{"compound": "bare W(110)", "system": "reaction [C2H3O2]* + AlMe3 → Me* + [C2H3O2]AlMe2* (AlMe3 = trimethylaluminium) at a full inhibitor layer of acetic acid (bound by AcOH → C2H3O2* + ½ H2; 7.4 per nm²), 1.48 nm² cell, gas at 10 Pa", "method": "transition-state theory on r2SCAN+rVV10", "remark": "not checked against measurements; from a constrained structure, not a true saddle; the top may be a constrained point on the way into the layer; with estimated vibrations", "Arrhenius activation energy of the reaction from the adsorbed state (250 °C) [eV]": 2.77, "log10 of the prefactor of the reaction from the adsorbed state in s⁻¹ (250 °C)": 15.5, "log10 of the rate constant of the reaction from the adsorbed state in s⁻¹ (250 °C)": -11.2, "log10 of the reverse rate constant in s⁻¹ (250 °C)": 6.0, "log10 of the forward rate per site in s⁻¹, ignoring the reverse reaction (250 °C)": -13.5}
{"compound": "amorphous Si2N2O with 1.7 NH2, 3.4 OH and 3.4 NH per nm²", "system": "reaction Ru(tmm)(CO)3 → Ru(tmm)(CO)2* + CO (Ru(tmm)(CO)3 = tricarbonyl(trimethylenemethane)ruthenium) at a full inhibitor layer of (dimethylamino)trimethylsilane (bound by SiMe3(NMe2) + H* → SiC3H9* + C2H7N; 2.5 per nm²), 1.18 nm² cell, gas at 10 Pa", "method": "transition-state theory on optB88-vdW//r2SCAN+rVV10", "remark": "not checked against measurements; a spectator ligand has slipped on or left its metal; from a constrained structure, not a true saddle; its edge-sharing tetrahedra may be unusually reactive; one patch of a glass that a learned potential made; the slab has a lower form; with estimated vibrations", "Arrhenius activation energy of the reaction from the adsorbed state (250 °C) [eV]": 2.65, "log10 of the rate constant of the reaction from the adsorbed state in s⁻¹ (250 °C)": -11.8, "log10 of the reverse rate constant in s⁻¹ (250 °C)": 11.2, "log10 of the reaction probability per collision (250 °C)": -24.7}
{"compound": "clean Mo(110)", "system": "reaction MoCl5 → MoCl4* + Cl* at a full inhibitor layer of 3-hexyne (bound by hexyne → C6H9* + ½ H2; 3.3 per nm²), 1.54 nm² slab cell, gas phase at 10 Pa", "method": "transition-state theory on rev-vdW-DF2//r2SCAN+rVV10", "remark": "not checked against measurements; each molecule is taken to wait as the bound ion; from a constrained structure, not a true saddle; the adsorbed precursor is ionized, so this holds only at about one per cell; the top may be a constrained point on the way into the layer; with estimated vibrations", "Arrhenius activation energy of the reaction from the adsorbed state (400 °C) [eV]": 0.62, "log10 of the rate constant of the reaction from the adsorbed state in s⁻¹ (400 °C)": 7.5, "log10 of the forward rate per site in s⁻¹, ignoring the reverse reaction (400 °C)": 3.3}
{"compound": "bare TiN(100) surface", "system": "reaction [C2H3O2]* + Zr(NMe2)4 → NMe2* + [C2H3O2]Zr(NMe2)3* (Zr(NMe2)4 = tetrakis(dimethylamido)zirconium) at a full inhibitor layer of acetic acid (bound by AcOH → C2H3O2* + ½ H2; 5.6 per nm²), 1.78 nm² slab cell, gas phase at 10 Pa", "method": "transition-state theory on optB88-vdW//r2SCAN+rVV10", "remark": "not checked against measurements; a higher saddle may lie on the way; an unconfirmed saddle; its electronic state is in doubt; with estimated vibrations", "Arrhenius activation energy of the reaction from the adsorbed state (250 °C) [eV]": 2.06, "log10 of the rate constant of the reaction from the adsorbed state in s⁻¹ (250 °C)": -12.4, "log10 of the forward rate per site in s⁻¹, ignoring the reverse reaction (250 °C)": -21.8}
{"compound": "methylated amorphous SiO2 (a model of SiOCH), with 2.8 Si-CH3 and 1.4 OH per nm²", "system": "reaction O-H* + SiH2(NEt2)2 → O-SiH2(NEt2)* + HNEt2 (SiH2(NEt2)2 = bis(diethylamino)silane) at a full inhibitor layer of (dimethylamino)trimethylsilane (bound by SiMe3(NMe2) + H* → SiC3H9* + C2H7N; 0.7 per nm²), 1.45 nm² cell, gas at 10 Pa", "method": "transition-state theory on rev-vdW-DF2//r2SCAN+rVV10", "remark": "not checked against measurements; a higher saddle may lie on the way; an unconfirmed saddle; one patch of a glass that a learned potential made; the slab may have a lower form; with estimated vibrations", "Arrhenius activation energy of the reaction from the adsorbed state (250 °C) [eV]": 1.07, "log10 of the rate constant of the reaction from the adsorbed state in s⁻¹ (250 °C)": 1.2, "log10 of the reaction probability per collision (250 °C)": -11.9}
{"compound": "Ru(0001)-(2×2)-O (0.25 ML, hcp sites)", "system": "reaction Ru(EtCp)2 → C14H17Ru* + H* (by C-H scission, on the surface's metal atoms; Ru(EtCp)2 = bis(ethylcyclopentadienyl)ruthenium), 1.01 nm² slab cell, gas phase at 10 Pa", "method": "transition-state theory on r2SCAN+rVV10", "remark": "this method missed its lab check on sticking probabilities; crowded by its periodic images", "Arrhenius activation energy of the reaction from the adsorbed state (250 °C) [eV]": 0.27, "log10 of the prefactor of the reaction from the adsorbed state in s⁻¹ (250 °C)": 13.7, "log10 of the rate constant of the reaction from the adsorbed state in s⁻¹ (250 °C)": 11.1}
{"compound": "Cu2O(100) with 5.6 bridging OH per nm² (a model of copper's native oxide)", "system": "reaction O-H* + HfCl4 → O-HfCl3* + HCl at a full inhibitor layer of (dimethylamino)trimethylsilane (bound by SiMe3(NMe2) + H* → SiC3H9* + C2H7N; 2.8 per nm²), less one molecule per cell,, 1.43 nm² cell, gas at 10 Pa", "method": "transition-state theory on optB88-vdW//r2SCAN+rVV10", "remark": "not checked against measurements; with estimated vibrations", "Arrhenius activation energy of the reaction from the adsorbed state (250 °C) [eV]": 1.11, "log10 of the rate constant of the reaction from the adsorbed state in s⁻¹ (250 °C)": 2.5, "log10 of the reverse rate constant in s⁻¹ (250 °C)": 10.9, "log10 of the reaction probability per collision (250 °C)": -0.4}
{"compound": "hydroxylated monoclinic ZrO2(-111), with 4.5 bridging OH per nm²", "system": "reaction Ru(tmm)(CO)3 → Ru(tmm)(CO)2* + CO (Ru(tmm)(CO)3 = tricarbonyl(trimethylenemethane)ruthenium) at a full inhibitor layer of (dimethylamino)trimethylsilane (bound by SiMe3(NMe2) + H* → SiC3H9* + C2H7N; 3.0 per nm²), 1.33 nm² cell, gas at 10 Pa", "method": "transition-state theory on ωB97M-V//r2SCAN+rVV10", "remark": "not checked against measurements; from a constrained structure, not a true saddle; with estimated vibrations", "Arrhenius activation energy of the reaction from the adsorbed state (250 °C) [eV]": 3.67, "log10 of the rate constant of the reaction from the adsorbed state in s⁻¹ (250 °C)": -22.4, "log10 of the reaction probability per collision (250 °C)": -36.2}
{"compound": "clean Cu(111)", "system": "reaction Hf(OtBu)4 → C16H35HfO4* + H* (by C-H scission; Hf(OtBu)4 = tetrakis(tert-butoxo)hafnium) at a full inhibitor layer of ethanol (bound by EtOH → C2H5O* + ½ H2; 4.7 per nm²), 1.48 nm² slab cell, gas phase at 10 Pa", "method": "transition-state theory on optB88-vdW//r2SCAN+rVV10", "remark": "not checked against measurements; an unconfirmed saddle; the inhibitors move aside, over an unknown barrier; with estimated vibrations", "Arrhenius activation energy of the reaction from the adsorbed state (250 °C) [eV]": 1.70, "log10 of the rate constant of the reaction from the adsorbed state in s⁻¹ (250 °C)": -4.8, "log10 of the reverse rate constant in s⁻¹ (250 °C)": 8.7, "log10 of the reaction probability per collision (250 °C)": -14.8}
{"compound": "NH₂/NH-terminated amorphous Si₃N₄ (4.3 NH₂/nm², 4.3 NH/nm²)", "system": "reaction N-H* + Ru(EtCp)2 → N-Ru(EtCp)* + EtCpH (Ru(EtCp)2 = bis(ethylcyclopentadienyl)ruthenium) at a full inhibitor layer of benzoic acid (bound by PhCOOH + NH2* → C7H5O2* + NH3; 4.3 per nm²), 1.16 nm² slab cell, gas phase at 10 Pa", "method": "transition-state theory on HSE06-D3(BJ)//r2SCAN+rVV10", "remark": "not checked against measurements; from a constrained structure, not a true saddle; its edge-sharing tetrahedra may be unusually reactive; one patch of a glass that a learned potential made; the slab has a lower form; with estimated vibrations", "Arrhenius activation energy of the reaction from the adsorbed state (250 °C) [eV]": 10.21, "log10 of the rate constant of the reaction from the adsorbed state in s⁻¹ (250 °C)": -85.4, "log10 of the reaction probability per collision (250 °C)": -97.5}
{"compound": "non-crystalline HfO₂ with 6.7 surface OH groups per square nanometer", "system": "reaction O-H* + HfCp(NMe2)3 → O-Hf(C5H5)(NMe2)2* + HNMe2 (HfCp(NMe2)3 = (cyclopentadienyl)tris(dimethylamido)hafnium) at a full inhibitor layer of 3-hexyne (bound by hexyne + H* → C6H11*; 2.5 per nm²), less one molecule per cell,, 1.19 nm² slab cell, gas phase at 10 Pa", "method": "transition-state theory on rev-vdW-DF2//r2SCAN+rVV10", "remark": "not checked against measurements; one patch of a glass that a learned potential made; with estimated vibrations", "Arrhenius activation energy of the reaction from the adsorbed state (250 °C) [eV]": 0.74, "log10 of the rate constant of the reaction from the adsorbed state in s⁻¹ (250 °C)": 4.3, "log10 of the reaction probability per collision (250 °C)": -7.1}
{"compound": "non-crystalline Al₂O₃ with 7.2 surface OH groups per square nanometer", "system": "reaction O-H* + MoCl5 → O-MoCl4* + HCl at a full inhibitor layer of (dimethylamino)trimethylsilane (bound by SiMe3(NMe2) + H* → SiC3H9* + C2H7N; 2.7 per nm²), 1.11 nm² slab cell, gas phase at 10 Pa", "method": "transition-state theory on HSE06-D3(BJ)//r2SCAN+rVV10", "remark": "not checked against measurements; one patch of a glass that a learned potential made; the slab has a lower form; with estimated vibrations", "Arrhenius activation energy of the reaction from the adsorbed state (400 °C) [eV]": 1.07, "log10 of the rate constant of the reaction from the adsorbed state in s⁻¹ (400 °C)": 3.7, "log10 of the reverse rate constant in s⁻¹ (400 °C)": 11.7, "log10 of the reaction probability per collision (400 °C)": -7.7}